Simulation summary

formula & space group & system & theory & remark & formation enthalpy [eV] \\
\hline
LaPd4Ag2 & I4/mmm & neutral Ag-on-Pd antisite, 28-atom cell, from the pure elements & r2SCAN+SOC & doubtful: it includes the strain energy of another functional's geometry & 0.33 \\
Sn$_{4}$Si$_{4}$CGe$_{7}$ & Pm, No. 6 & neutral point defect v$_{\mathrm{Ge}}$ (site 2 of 7), 32 atoms per supercell, pure elements as reference & DFT-PBEsol & - & 2.03 \\
ordered Hf$_{1.25}$Zr$_{0.25}$Ti$_{0.5}$N & P1, No. 1 & neutral point defect v$_{\mathrm{Hf}}$ (site 4 of 4), 36 atoms per supercell, pure elements as reference & hybrid DFT (HSE06) & doubtful: it includes the strain energy of another functional's geometry & 4.12 \\
VCrB2 & Amm2 & neutral V vacancy, 28-atom cell, from the pure elements & PET-OMAD-S (machine-learned potential) & - & 3.92 \\
Li$_{4}$Sr$_{3}$Ge$_{2}$N$_{6}$ & C2/m, No. 12 & neutral point defect v$_{\mathrm{Ge}}$, 45 atoms per supercell, pure elements as reference & DFT (r2SCAN) & - & 7.27 \\
ordered Hf$_{0.75}$Zr$_{0.25}$Se$_{1.5}$Te$_{0.5}$ & P2/m, No. 10 & neutral point defect Se$_{\mathrm{i}}$, 24 atoms per supercell, pure elements as reference & rVV10 & - & 1.71 \\
ScPd14Zn & P4/mmm & neutral Pd vacancy (site 5 of 5), 32-atom cell, from the pure elements & r2SCAN+SOC & doubtful: it includes the strain energy of another functional's geometry & 1.32 \\
YNi$_{4}$Sb$_{2}$ & P4$_{2}$/mnm, No. 136 & neutral point defect Sb$_{\mathrm{Y}}$, 28 atoms per supercell, pure elements as reference & rev-vdW-DF2 & doubtful: it includes the strain energy of another functional's geometry & 4.17 \\
TiS$_{3}$ & - & neutral point defect S$_{\mathrm{Ti}}$ in a sheet, titanium-rich, 32 atoms/cell & rev-vdW-DF2 & doubtful: it includes the strain energy of another functional's geometry & 8.04 \\
Bi$_{3}$AsS$_{3}$ & P2$_{1}$/m, No. 11 & neutral point defect v$_{\mathrm{Bi}}$ (next to 1 As and 6 S), 28 atoms per supercell, pure elements as reference & vdW-DF3-opt2 & doubtful: it includes the strain energy of another functional's geometry & 4.00 \\
HfSnS$_{2}$ & R-3m, No. 166 & neutral point defect v$_{\mathrm{Hf}}$, 36 atoms per supercell, pure elements as reference & PET-OMAD-S (machine-learned potential) & - & 3.79 \\
MgNbPd$_{6}$ & P4/mmm, No. 123 & neutral point defect Mg$_{\mathrm{Nb}}$, 32 atoms per supercell, pure elements as reference & SevenNet-0 (machine-learned potential) & - & -0.17 \\
CePdSb$_{2}$ & P4/nmm, No. 129 & neutral point defect Pd$_{\mathrm{Sb}}$ (8-fold site), 32 atoms per supercell, pure elements as reference & MACE-MPA-0 (machine-learned potential) & - & 0.34 \\
Ba$_{3}$Hf$_{2}$MoO$_{9}$ & P-3m1, No. 164 & neutral point defect v$_{\mathrm{O}}$ (next to 1 Hf and 1 Mo), 30 atoms per supercell, pure elements as reference & r2SCAN+D3(BJ)-ATM & - & 5.85 \\
ordered In$_{0.2}$Al$_{0.8}$N & Imm2, No. 44 & neutral point defect v$_{\mathrm{Al}}$ (site 1 of 2), 50 atoms per supercell, pure elements as reference & hybrid DFT (HSE06) & doubtful: it includes the strain energy of another functional's geometry & 9.78 \\
ordered Mg$_{0.25}$Cd$_{0.75}$S$_{0.25}$Te$_{0.75}$ & R3m, No. 160 & neutral point defect v$_{\mathrm{Te}}$ (next to 1 Cd and 3 Mg), 32 atoms per supercell, pure elements as reference & DFT-PBEsol & - & 2.94 \\
MnZnSnSe$_{4}$ & Imma, No. 74 & neutral point defect Se$_{\mathrm{i}}$, 28 atoms per supercell, pure elements as reference & DFT (r2SCAN) & - & 1.97 \\
Cd$_{4}$Zn$_{3}$S$_{4}$Se$_{3}$ & R3m, No. 160 & neutral point defect Zn$_{\mathrm{i}}$, 42 atoms per supercell, pure elements as reference & DFT-PBEsol & - & 2.21 \\
Pd2AuAgSn4 & P2/m & neutral Au-on-Pd antisite (next to 2 Au and 6 Sn), 32-atom cell, from the pure elements & r2SCAN+SOC & doubtful: it includes the strain energy of another functional's geometry & 0.77 \\
K$_{2}$TlInO$_{4}$ & P2/m, No. 10 & neutral point defect v$_{\mathrm{O}}$ (next to 2 In and 1 Tl), 32 atoms per supercell, pure elements as reference & r2SCAN+D3(BJ)-ATM & - & 3.57 \\
HgZn3Te4 & Pm & neutral Te vacancy (site 4 of 4), 32-atom cell, from the pure elements & hybrid DFT (HSE06) & doubtful: it includes the strain energy of another functional's geometry & 1.74 \\
CaH4SeO6 & C2/c & neutral O vacancy (next to 2 H), 24-atom cell, from the pure elements & optB88-vdW & - & 3.57 \\
In5Ga3Se7S & P1 & neutral In interstitial, 32-atom cell, from the pure elements & rVV10 & doubtful & 1.06 \\
In$_{5}$GaTeSe$_{5}$ & - & neutral point defect v$_{\mathrm{In}}$ (site 3 of 5) in a sheet, 36 atoms per supercell, pure elements as reference & r2SCAN+SOC & doubtful: it includes the strain energy of another functional's geometry & 2.74 \\
Ga$_{3}$Al$_{2}$B$_{3}$P$_{8}$ & P222, No. 16 & neutral point defect v$_{\mathrm{P}}$ (next to 1 B), 32 atoms per supercell, pure elements as reference & DFT (LDA) & doubtful: it includes the strain energy of another functional's geometry & 3.05 \\
Y$_{10}$Ga$_{3}$Sb$_{3}$ & P-62m, No. 189 & neutral point defect H$_{\mathrm{i}}$, 32 atoms per supercell, pure elements as reference & hybrid DFT (HSE06) & doubtful: it includes the strain energy of another functional's geometry & -0.79 \\
ordered Na$_{0.5}$Li$_{0.5}$YF$_{4}$ & Cmcm, No. 63 & neutral point defect v$_{\mathrm{F}}$ (next to 2 Y), 24 atoms per supercell, pure elements as reference & DFT-PBEsol & - & 6.55 \\
Sr$_{3}$LaPt$_{8}$ & Cm, No. 8 & neutral point defect La$_{\mathrm{Sr}}$ (next to 1 La, 12 Pt and 3 Sr), 36 atoms per supercell, pure elements as reference & hybrid DFT (HSE06) & doubtful: it includes the strain energy of another functional's geometry & -0.85 \\
Sc$_{5}$AlN$_{6}$ & Cmmm, No. 65 & neutral point defect Li$_{\mathrm{i}}$, 24 atoms per supercell, pure elements as reference & r2SCAN+rVV10 & doubtful: it includes the strain energy of another functional's geometry & 2.72 \\
cubic K$_{3}$Bi & - & neutral point defect v$_{\mathrm{Bi}}$, potassium-rich, 32 atoms/cell & hybrid DFT (HSE06) & doubtful: it includes the strain energy of another functional's geometry & 1.05 \\
Mo$_{8}$P$_{5}$ & Pm, No. 6 & neutral point defect v$_{\mathrm{P}}$ (site 3 of 5), molybdenum-rich, 26 atoms/cell & SG4 & doubtful: it includes the strain energy of another functional's geometry & 1.99 \\
ordered Sn$_{0.25}$Ge$_{0.75}$Se$_{2}$ & C2, No. 5 & neutral point defect v$_{\mathrm{Ge}}$ (site 1 of 2), 36 atoms per supercell, pure elements as reference & hybrid DFT (HSE06) & - & 2.93 \\